- NMe3 adsorbed on bare α-Al2O3(0001), coverage 0.73 per nm², intact: RPBE-D3//r2SCAN+rVV10 adsorption energy E<sub>ads</sub> (negative = exothermic) -2.08 eV
- the aqueous cleavage of the Si-N bond of SiF3-N(SiH3)2 (a cluster model of silicon nitride) by water (helped by ethylenediamine), 3 further explicit waters, etchant at 1 mol/L, associative path: ωB97M-V/SMD//B3LYP-D4 (remark: this method missed its lab check) ΔE<sub>elec</sub> of hydrogen-transfer TS4 relative to infinitely separated reactants -83.1 kJ/mol, E<sub>rel</sub> of intermediate 4 (adduct, electronic energy, zero at isolated reactants) -116.1 kJ/mol, TS5 electronic energy for the Si–N scission step referenced to the reactants at infinite separation -110.2 kJ/mol, electronic energy ΔE of the product complex referenced to the free reactants -147.1 kJ/mol
- a-As<sub>2</sub>Se<sub>3</sub>, reaction As-As + H2O → As-OH + H-As of one molecule with one As-As bond, minimum from a search over such bonds: r2SCAN+rVV10 (remark: barely checked against measurements; a learned potential made the glass; probably about 0.2 eV too low, to judge by coupled cluster on molecules; a higher saddle may lie on the way) energy of the activated complex relative to the free gas and the bare glass 0.87 eV
- one Mo atom on free-standing monolayer 1H-MoS2 with a 21.8° tilt boundary of pentagons and heptagons, with Mo-Mo bonds: HSE06+rVV10 on r2SCAN+rVV10 geometries (remark: the same calculation in r2SCAN+rVV10 missed its lab check) E<sub>sheet</sub> + E<sub>free</sub> atom − E<sub>sheet</sub>+atom at the most stable site 5.14 eV, energy at the penetration transition state, referenced to the free atom -4.65 eV, energy at the most stable site relative to an adatom on the pristine sheet -3.93 eV, energy relative to an adatom on the pristine sheet at the transition state for passing through -3.44 eV
- indium antimonide InSb (#216), arsenic replacing antimony at the intrinsic stacking fault on the (111) plane, q = 0: r2SCAN (VASP) Bader charge on As at the site closest to the fault plane -0.7 e, distance from As on the site closest to the fault plane to its nearest In neighbor 2.703 Å, distance of the As atom from its nominal position when occupying the site nearest the fault plane 0.01 Å, arsenic Bader net charge away from the fault (bulk-like site) -0.7 e, shortest As–In bond length far from the fault 2.701 Å, off-site shift Δr(As) at a site remote from the fault 0.00 Å
- NH<sub>2</sub> overlayer on Cu(111), supercell area of 0.9 nm²: optB88-vdW//rev-vdW-DF2 (remark: lies above a mixture of thinner and denser layers in rev-vdW-DF2) adlayer formation energy per adsorbate at 10.0/nm², with gaseous NH<sub>3</sub> and H<sub>2</sub> as reference states 0.22 eV
- O vacancy filled by one H in amorphous In-Ga-Zn oxide, In:Ga:Zn atomic ratio 2:3:1, +1 charge state, H–Ga and H–In bond lengths 1.61 and 2.42 Å, shortest H···O distance 2.61 Å: DFT (r2SCAN) (remark: a learned potential made the glass; this method's wavenumbers just missed their lab check) highest harmonic vibrational frequency of H 1720 cm^-1, Q<sub>B</sub>(H) -0.44 e
- In-Ga-Zn oxide (amorphous, 1:1:2 metal atomic ratio), O atom (bonded to 1 In, 1 Ga and 2 Zn; to 1 Ga and 3 Zn without the defect; 3.12 Å from the defect) at an O vacancy holding one H (charge -1; as H on metal; the missing O was bonded to 2 In and 2 Zn; nearest metals Zn at 1.6 Å, In at 1.9 Å, Zn at 2.3 Å, In at 2.8 Å and Zn at 3.5 Å): DFT (r2SCAN) (remark: such values missed their lab check; a learned potential made the glass; metals trap two of the electrons, and in HSE06 such forms are almost never as stable as charge +1) nuclear quadrupole coupling constant C_Q of ¹⁷O 2.44 MHz, electric field gradient asymmetry parameter 0.44
- the gas-phase reaction S(NH2)2 → S(NH2) + NH2: a collision-limit estimate on ωB97M-V//PBE0-D3(BJ) (remark: not checked against measurements) log10 of an upper bound on the high-pressure rate constant in s⁻¹ at 200 °C -9.3, log10 of an upper bound on the high-pressure rate constant in s⁻¹ at 300 °C -4.4, log10 of an upper bound on the high-pressure rate constant in s⁻¹ at 400 °C -1.0
- cubic diamond (C), O<sub>i</sub> defect, neutral defects at 1e20 cm⁻³: HSE06 (partly with r2SCAN force constants) + T-matrix and Boltzmann transport (remark: the same calculation in r2SCAN missed its lab check; from a small supercell, whose images affect the defect strongly) κ<sub>lat</sub> at 300 K with defect-induced IFC changes alone (defect mass set to zero) 1090 W/m-K
- gas-phase dissociative electron attachment e⁻ + CrO2H(OiPr) → Cr(O)H(OiPr)⁻ + O: B2GP-PLYP-D3(BJ)//ωB97X-D3(BJ) (remark: not checked against measurements; the double hybrid and the other functionals disagree) reaction threshold energy from thermochemistry at 0 K 4.87 eV
- the gas-phase dissociation SnF3(NH2)⁻ → SnF3⁻ + NH2: ωB97M-V//ωB97X-D3(BJ) (remark: not checked against measurements) reaction energy for dissociation at 0 K 0.72 eV
- Ni solute at the Σ9(221)[1-10] STGB in fcc Rh, Γ = 1/0.87 atoms/nm²: DFT-PBEsol (remark: the same calculation in r2SCAN missed its lab check) segregation energy at the most stable site, relative to a substitutional site in bulk Rh (negative = favorable segregation) -0.12 eV
- amorphous HfO2 with 6.7 OH per nm², reaction [C4H9S]* + Hf(MeCp)2Me2 → Me* + [C4H9S]Hf(MeCp)2Me (Hf(MeCp)2Me2 = dimethylbis(methylcyclopentadienyl)hafnium) at a full inhibitor layer of butanethiol (bound by BuSH + OH* → C4H9S* + H2O; 3.3 per nm²), 1.19 nm² cell: rev-vdW-DF2//r2SCAN+rVV10 (remark: not checked against measurements; in the adsorbed product the ligand only bridges to the surface; one patch of a glass that a learned potential made) reaction energy from the separated reactants to the adsorbed products 0.69 eV
- reaction Ru(acac)2(CO)2(g) + Al(CH3)3(g) → RuAl(s) + 1/2 CH3CHCHC(CH3)O(g) + 3 CH3CCH(g) + 3/2 HCHO(g) + 2 CO(g) + 2 H2O(g), acac: acetylacetonate: CCSD(T) with measured sublimation enthalpies and rev-vdW-DF2's formation energy of the solid reaction enthalpy at 298 K 6.59 eV
- the gas-phase dissociative electron attachment e⁻ + Mo(NtBu)2(NH2)2 → Mo(NtBu)(NH2)2 + NtBu⁻: PBE0-D3(BJ)//ωB97X-D3(BJ) (remark: not checked against measurements; a ground state's spin is unsure) reaction threshold energy from thermochemistry at 0 K 4.72 eV
- O vacancy near the amorphous HfO<sub>2</sub>/amorphous In<sub>3</sub>GaZn<sub>2</sub>O<sub>8</sub> interface, 1.6 Å deep in a-In<sub>3</sub>GaZn<sub>2</sub>O<sub>8</sub> from interface 2, bonded to 1 Hf, 2 In and 1 Zn, for E<sub>F</sub> at the valence band edge of a-In<sub>3</sub>GaZn<sub>2</sub>O<sub>8</sub> and O<sub>2</sub> molecules as the reservoir: hybrid DFT (HSE06) (remark: one site in one model; not checked against measurements) ΔE<sub>f</sub>, charge state 0 4.27 eV
- amorphous indium zinc oxide with an atomic In:Zn ratio of 5:1, O atom (bonded to 4 In; to 3 In without the defect; 3.41 Å from the defect) at an O vacancy holding two H (charge +2; as one H on metal and a hydroxyl; the missing O was bonded to 3 In; nearest metals In at 2.1 Å, In at 2.1 Å, In at 2.3 Å, In at 3.4 Å and In at 3.6 Å): HSE06 on r2SCAN geometries (remark: such values missed their lab check; a learned potential made the glass; includes a lasting rearrangement of the glass) nuclear quadrupole coupling constant C_Q of ¹⁷O 4.74 MHz
- Sn_4 cluster on Ru(0001) with a 1/4 ML (2×2) O overlayer in hcp hollow sites, adsorbed without reacting with the surface: r2SCAN+rVV10 (remark: this method missed its lab check; the slab's magnetism may be an artefact) energy of the heaped or upright form less the flat-lying form 0.53 eV
- hydroxylated β-Ga2O3(010), with 5.8 terminal OH and 5.8 bridging OH per nm², reaction O-GaMe2* + H2O → O-GaMe(OH)* + CH4 (co-reactant's ligand exchange; following O-H* + GaMe3 → O-GaMe2* + CH4; the grafted Ga is bonded to one O and one OH of the surface), 1.37 nm² cell: r2SCAN+rVV10 length of the newly formed Ga-O bond in the product 1.94 Å
- zinc oxide ZnO, Na<sub>Zn</sub>-Mg<sub>Zn</sub> complex, charge -1, atom: Mg with 4 O at 1.91 to 1.97 Å, part of the defect: DFT (r2SCAN) QTAIM atomic charge of Mg in the ground state 1.66 e
- removal of a neutral CO fragment from W(CO)<sub>5</sub>(N<sub>2</sub>)⁺ in vacuum to leave W(CO)<sub>4</sub>(N<sub>2</sub>)⁺: ωB97M-V//ωB97X-D3(BJ) (remark: not checked against measurements; far from the other functionals) reaction energy for dissociation at 0 K 1.74 eV
- a-InGaZnO<sub>4</sub> obtained at a quenching rate of 3 K ps⁻¹, O atom (neighbours In at 2.08 Å (which has 5 O), In at 2.10 Å (4 O), In at 2.17 Å (6 O); 2.85 Å from the defect) at an O vacancy (charge 0; the missing O was bonded to 1 In, 1 Ga and 2 Zn; nearest metals Ga at 1.7 Å, Zn at 1.7 Å, In at 2.6 Å, Zn at 2.8 Å and Ga at 3.7 Å): HSE06 ΔSCF on r2SCAN geometries (remark: not checked against measurements; a learned potential made the glass) oxygen 1s core-level binding energy minus its mean value in the film without defects -0.50 eV
- TaCl<sub>4</sub>(NC<sub>4</sub>H<sub>8</sub>)⁻(g) → TaCl<sub>3</sub>(NC<sub>4</sub>H<sub>8</sub>)(g) + Cl⁻(g), ligand: pyrrolidino: ωB97M-V//ωB97X-D3(BJ) (remark: not checked against measurements) reaction energy for dissociation at 0 K 2.34 eV
- near-interface O vacancy in Al<sub>2</sub>O<sub>3</sub>/GaN(0001), amorphous Al<sub>2</sub>O<sub>3</sub> on GaN(000-1) (N face), interface no. 2, 3.8 Å from the interface into the Al<sub>2</sub>O<sub>3</sub>, site with 4 Al nearest neighbours: hybrid DFT (HSE06) (remark: one site in one model) net spin moment of the cell at charge +1 1 μB, d(Al–Al), shortest across the vacancy in the +1 charge state 2.97 Å, maximum Hirshfeld spin moment on a single atom (Al), charge state +1 0.22 μB
- SiF overlayer on NiSi(010) (mixed Ni/Si termination, b < a < c), supercell area of 1.16 nm²: rev-vdW-DF2 WF at 10.4 per nm² 6.29 eV, mean atoms-in-molecules (Bader) net charge per adsorbate at 10.4 per square nanometre 0.18 e, WF at 12.1 per nm² 6.61 eV, mean atoms-in-molecules (Bader) net charge per adsorbate at 12.1 per square nanometre 0.14 e, WF at 13.0 per nm² 6.65 eV, mean atoms-in-molecules (Bader) net charge per adsorbate at 13.0 per square nanometre 0.14 e
- gaseous NbOCl3⁺, doublet, cation of: trichlorooxoniobium: ωB97X-D3(BJ) zero point energy (ZPE) 0.178 eV, lowest vibrational frequency in the harmonic approximation 62 cm^-1, highest harmonic vibrational frequency 736 cm^-1
- F_O defect in a-In-Ga-Zn-O with a cation ratio of In:Ga:Zn = 3:1:1, O site, first-shell In at 2.12, 2.24, 2.34 and 2.37 Å in the undefected cell: hybrid DFT (HSE06) (remark: a learned potential made the glass; not checked against measurements; one site in one model; a lower form of another sort isn't counted) reaction energy E<sub>r</sub> for occupying the vacant O site from ½F<sub>2</sub> (charge state going from 0 to +1, electron chemical potential at the CBM, negative if downhill) -4.56 eV, reaction energy E<sub>r</sub> for occupying the vacant O site from ½F<sub>2</sub> (charge state going from +2 to +1, electron chemical potential at the CBM, negative if downhill) -3.56 eV
- aqueous Si–N hydrolysis of the Si(NH<sub>2</sub>)<sub>2</sub>F-NHSiH<sub>3</sub> cluster model of SiN_x with water as the attacking species, neat H₂O, associative path, 2 added explicit H₂O: ωB97M-V/SMD//B3LYP-D4 (remark: this method missed its lab check) IM3 adduct electronic energy (vs. free reactants) -30.6 kJ/mol, ΔE<sub>elec</sub> of hydrogen-transfer TS4 relative to infinitely separated reactants -29.4 kJ/mol, E<sub>rel</sub> of intermediate 4 (adduct, electronic energy, zero at isolated reactants) -53.0 kJ/mol, TS5 electronic energy for the Si–N scission step referenced to the reactants at infinite separation -34.4 kJ/mol, electronic energy ΔE of the product complex referenced to the free reactants -142.2 kJ/mol
- borophosphosilicate glass with three B and two P to 14 Si (modelled as Si28B6P4O75), reaction B-O + H2 → B-H + H-O of one molecule with one B-O bond, at one 1.35 Å bond picked as typical, with the attacked B bonded to 3 O, and the leaving O to 1 B and 1 Si at an angle of 149° to the bond, at the transition state: r2SCAN+rVV10 (remark: the glass is a bond-switching model; the attacked bond doesn't fully break) Bader charge on the attacked B atom 2.37 e, QTAIM charge of the leaving O atom -1.52 e, q<sub>Bader</sub>(attacking H of the molecule) -0.53 e, transferred-H Bader charge 0.51 e
- sinoite (Si<sub>2</sub>N<sub>2</sub>O), Vac<sub>N</sub>-F<sub>O</sub> complex, charge -1, spin 1/2, about C1 symmetry, nucleus: Si with 3 N at 1.75 to 1.77 Å and 1 Si at 2.51 Å, 2.51 Å from the atom with the most spin: DD-PBE0 on HSE06 geometries Voronoi spin population of the atom 0.185 electrons
- polar orthorhombic (Pca21) ZrO<sub>2</sub> with Te on 3.12% of the cation sites, stress-free, single Zr<sub>31</sub>TeO<sub>64</sub> special quasirandom structure, collective polarization reversal through the Pbcm intermediate with oxygen crossing the cation planes: r2SCAN+rVV10 (remark: not checked against measurements) barrier height for polarization switching 136.8 meV per formula unit, E<sub>reversed</sub> − E<sub>initial</sub> (dopants fixed in place) 0.0 meV per formula unit, half the switched polarization along c 68.0 μC cm⁻²